Calculated properties

compound  theory  remark  0 K thermochemical threshold energy [eV]
the gas-phase ion-pair formation e⁻ + SiBr(NMe2) → SiBr⁻ + NMe2⁺ (rearranged) + e⁻  ωB97M-V//ωB97X-D3(BJ)  not checked against measurements  8.55